Simulation summary

At the PBEsol level, In1 La1 Sc1 (P4/nmm, no. 129) shows a softest optical mode frequency at q = 0 (negative if unstable) of 62.49 1/cm.
At the WC level, Hf1 Pd6 Zn1 (P4/mmm, no. 123) (-0.75% biaxial strain in the (001) plane) shows a DOS within ~0.2 eV of EF of 0.795 states/eV per atom.
At the SOGGA level, Cu1 Hf1 (P4/nmm, no. 129) (on the lattice of HfPd) shows a softest optical mode frequency at q = 0 (negative if unstable) of 111.6 1/cm.
According to r2SCAN, Al3 As2 Cu1 Te2 (P-4m2, no. 115) has a softest optical mode frequency at q = 0 (negative if unstable) of 54.33 1/cm.